{"formula": "O at an interstitial site in a-InGaZnO₄", "case": "site relaxing to an O–O peroxide dimer in the 0 charge state, with neighbors Ga at 1.88 Å and Zn at 1.98 Å on one end, Zn at 2.02 Å and In at 2.45 Å on the other", "xc": "HSE06 (relaxed in HSE06)", "remark": "a learned potential made the glass; not checked against measurements, and a related check on crystals missed; one site in one model; includes a lasting rearrangement of the glass", "E_CBM - E(0/1-) [eV]": 0.94, "E_CBM - E(1-/2-) [eV]": 1.47, "E(0/2-) - E_VBM [eV]": 1.42, "E(0/1-) - E_VBM [eV]": 1.69, "E(1-/2-) - E_VBM [eV]": 1.16}
{"formula": "AlN", "case": "Sn_Al, net charge -1 per defect, number density 1 x 10^20/cm^3, scattering by free charge carriers excluded", "xc": "HSE06 (partly with r2SCAN force constants) + T-matrix and Boltzmann transport", "remark": "the same calculation in r2SCAN missed its lab check on dopants that give free carriers", "average defect scattering rate of 2 THz phonons from mass contrast alone [ns⁻¹]": 1.9, "average defect scattering rate of 3 THz phonons from mass contrast alone [ns⁻¹]": 17, "average defect scattering rate of 4 THz phonons from mass contrast alone [ns⁻¹]": 160, "average defect scattering rate of 6 THz phonons from mass contrast alone [ns⁻¹]": 140, "average defect scattering rate of 8 THz phonons from mass contrast alone [ns⁻¹]": 59, "average defect scattering rate of 12 THz phonons from mass contrast alone [ns⁻¹]": 69}